Simulation summary

- gas-phase reactant complex for Mo(CO)5 + Si(OH)(CH3)(OSiH3)2 → MoH(OSi(CH3)(OSiH3)2)(CO)5, singlet; second reactant: a molecular model of a silanol beside a methyl; surface modeled: a low-k organosilicate: PBE0-D3(BJ)//ωB97X-D3(BJ) (remark: not checked against measurements) enthalpy relative to the separated reactants at 298 K -91.2 kJ mol⁻¹
- reaction of adsorbed HF with adsorbed O to form adsorbed OH and adsorbed F on tungsten (110): harmonic transition-state theory on optB88-vdW//rev-vdW-DF2 (remark: the same calculation in rev-vdW-DF2 missed its lab check on barriers) common logarithm of the rate constant of the forward reaction in s⁻¹ per site, at 200 °C and unit coverages 11.9, common logarithm of the rate constant of the forward reaction in s⁻¹ per site, at 300 °C and unit coverages 11.8, common logarithm of the rate constant of the forward reaction in s⁻¹ per site, at 400 °C and unit coverages 11.8, log10 of the backward rate constant in site⁻¹ s⁻¹ at 300 °C and unit coverages 10.1
- L21 Ni2HfSn, geometry optimized at the r²SCAN level: r2SCAN Sharvin conductance per unit area through the (001) plane 0.529 ×10¹⁵ S/m², Sharvin conductance per unit area through the (110) plane 0.545 ×10¹⁵ S/m², Sharvin conductance per unit area through the (111) plane 0.571 ×10¹⁵ S/m²
- m-ZrO2, Li at the Zr position, q = -3: r2SCAN (remark: such values missed their lab check, which had only other elements) initial-state shift in Zr 3d core-electron binding energy (ΔCEBE) from its perfect-crystal value, for a single atom 3.0 Å from the defect center -0.74 eV, Zr 3d core-electron binding energy shift ΔCEBE referenced to defect-free bulk (initial-state model, mean of 2 atoms at a distance of 3.4 Å from the defect centre) -0.71 eV, Zr 3d core-electron binding energy shift ΔCEBE referenced to defect-free bulk (initial-state model, mean of 2 atoms at a distance of 3.5 Å from the defect centre) -0.59 eV, initial-state shift in Zr 3d core-electron binding energy (ΔCEBE) from its perfect-crystal value, for a single atom 3.6 Å from the defect center -0.57 eV, initial-state shift in Zr 3d core-electron binding energy (ΔCEBE) from its perfect-crystal value, for a single atom 3.7 Å from the defect center -0.76 eV
- 2H-MoS2 (P63/mmc), Rh on Mo's site, in the growth that favours it most, with chemical potentials relative to the elements of -1.17 eV for Rh and -2.38 eV for Mo: r2SCAN+rVV10 with HSE06 band edges (remark: a lower state may be missing; not checked against measurements) E_form at the VBM (q = -2) 5.06 eV
- gaseous Si(NCO), name: (isocyanato)silicon: ωB97M-V//ωB97X-D3(BJ) Si 3p character of the excess-electron orbital in the relaxed anion 91 %, √⟨r²⟩ of the excess-electron orbital at the anion's equilibrium structure 2.1 Å
- β-Si3N4(0001) surface terminated with 6.0 Si-H and 6.0 NH groups per nm², reaction BuSH → SBu* + H* (by S-H scission, opening one of the surface's Si-N bonds; BuSH = butanethiol), 1.50 nm² surface unit cell: r2SCAN+rVV10 newly formed H-N bond length in the product 1.01 Å, newly formed S-Si bond length in the product 2.19 Å
- a 6-atom Rh cluster on bare monoclinic HfO2(-111), unreacted with the surface: HSE06+D3(BJ)//r2SCAN+rVV10 (remark: the same calculation in r2SCAN+rVV10 missed its lab check) energy of the heaped or upright form less the flat-lying form -0.83 eV
- pristine Co(0001), surface Co atom (bonded to H and 9 Co; level with the adsorbate-free surface's top heavy atom; one of 3 alike) beside reacted HCl (split into Cl (on Co) and H (on Co)), coverage 1.19 × 10¹⁴ cm⁻²: PBEsol ΔSCF on r2SCAN+rVV10 geometries (remark: its calibration, in a metal, may not carry over; other products may be lower; about the mean of a spin-split line) Co 2p3/2 core-level binding energy (CLBE, Fermi-level reference, aligned to one measured peak) 778.22 eV
- the gas-phase dissociative ionization e⁻ + SnMe3Cl → SnMe3⁺ + Cl + 2 e⁻: CCSD(T)//ωB97X-D3(BJ) (remark: not checked against measurements) 0 K thermochemical threshold energy 10.63 eV
- gaseous ScCl2Br, name: bromodichloroscandium: ωB97M-V without VV10//ωB97X-D3(BJ) (remark: not checked against measurements) isotropic static electronic polarizability 12.4 Å3
- electron-induced dipolar dissociation of gaseous C2F4 into F⁻ and C2F3⁺, parent molecule: tetrafluoroethylene: PBE0-D3(BJ)//ωB97X-D3(BJ) (remark: not checked against measurements; a ground state's spin is unsure) 0 K thermochemical threshold energy 11.96 eV